First-principles data

formula; symmetry; case; theory; result
Sc₂O₂Se; P3̄m1; on the lattice of Sc2O2S; DFT (LDA); calculated Eg (direct) 2.105 eV
GaAl₂BP₄; R3m; +1.2% biaxial strain in the (0001) plane; DFT-PBEsol; "ΔE vs. the undeformed cell 3.137 meV/atom; ⟨σ∥⟩ (tension positive) 2.273 GPa"
ZrRuCoSi2; I-4m2; -; hybrid DFT (HSE06); N(E) within ~0.2 eV of EF 0.335 states/eV per atom
LuInC₃N₆; R3; -; DFT (r2SCAN); "average electronic part of the relative permittivity 3.770; static refractive index n(0) averaged over directions 1.942; optical anisotropy Δn (ne − no) 0.530"